PBEsol predicts that the band of the Hf-O stretch of OH bonded to Hf (mixed with the bend of OH bonded to Hf; the higher in wavenumber of 2 such; one mode per cell) at the reacting site before the step Hf-O-H* + HfCl4 → Hf-O-HfCl3* + HCl (earlier: HfCl4 binds at O-H and loses Cl as HCl, then H2O replaces the grafted group's Cl with OH, releasing HCl (three times)) on SiO2(101) (α-cristobalite, 4.9 single silanols/nm²) (1.6 nm² cell) (remark: not checked against measurements; less sure, as it couples to atoms that were held; rough, from few k-points) has an in-plane infrared intensity Ix + Iy per cell of 120 km/mol.